Simulation summary

[B2GP-PLYP-D3(BJ)//ωB97X-D3(BJ)] gas-phase dissociative ionization e⁻ + GaMe(NiPr2) → GaMe + NiPr2⁺ (rearranged) + 2 e⁻ (remark: not checked against measurements): thermochemical onset at 0 K = 6.65 eV
[CCSD(T)//ωB97X-D3(BJ)] formation of the Ti(NH2)3⁺/Cl⁻ ion pair in electron collisions with free TiCl(NH2)3 molecules (remark: not checked against measurements; some of this molecule's thresholds have a large triples correction): thermochemical onset at 0 K = 7.50 eV
[ωB97M-V//ωB97X-D3(BJ)] the gas-phase ion-pair formation e⁻ + WCl2Br2 → WCl2Br⁺ + Br⁻ + e⁻ (remark: not checked against measurements; a ground state's spin is unsure): thermochemical onset at 0 K = 8.10 eV
[ωB97M-V//ωB97X-D3(BJ)] the gas-phase dissociative ionization e⁻ + MeNHNH2 → CH3NNH2⁺ + H + 2 e⁻, parent molecule: methylhydrazine: thermochemical onset at 0 K = 10.28 eV
[PBE0-D3(BJ)//ωB97X-D3(BJ)] dissociative ionization of gas-phase SiF2ClI by electron impact to give SiFClI⁺ + F + 2e⁻ (remark: not checked against measurements): thermochemical onset at 0 K = 14.24 eV
[r2SCAN-D4//ωB97X-D3(BJ)] the gas-phase dissociative electron attachment e⁻ + SiEt(OMe) → Si(OMe) + C2H5⁻ (remark: not checked against measurements): thermochemical onset at 0 K = 3.13 eV
[CCSD(T)//ωB97X-D3(BJ)] the gas-phase ion-pair formation e⁻ + MoSCl4 → MoCl4⁺ + S⁻ + e⁻ (remark: not checked against measurements; some of this molecule's thresholds have a large triples correction): thermochemical onset at 0 K = 9.70 eV
[ωB97M-V//ωB97X-D3(BJ)] the gas-phase dissociative electron attachment e⁻ + Zn(allyl)Cl → Zn(allyl)⁻ + Cl (remark: not checked against measurements): thermochemical onset at 0 K = 3.39 eV